First-principles data

Calculations on Co(CH<sub>2</sub>CHCH<sub>2</sub>) adsorbed on the Si-precovered (15.4 nm⁻²), Co/Si-terminated (100) surface of CoSi (surface cell area 1.17 nm²) with optB88-vdW//rev-vdW-DF2 (remark: the same calculation in rev-vdW-DF2 missed its lab check on clean surfaces; the surface itself rearranges; the layer rearranges into a higher form than its reference, and a lower one may exist) yield a formation energy E<sub>f</sub> with respect to solid cobalt and gaseous CH<sub>4</sub> and H<sub>2</sub> of 1.49 eV and a ΔΔE_ads vs. clean surface (positive = weaker binding) of -0.87 eV. With r²SCAN, we obtain for Be on the C site in 3C-silicon carbide (F-43m, No. 216) (neutral defect with 2 unpaired electrons) an on-site force constant of Be along the softest direction of 11.4 eV/Å², an intermediate principal value of the onsite force-constant tensor Φ<sub>ii</sub> of the beryllium atom of 12.2 eV/Å² and a maximum principal value of the onsite force-constant tensor Φ<sub>ii</sub> of the beryllium atom of 19.8 eV/Å².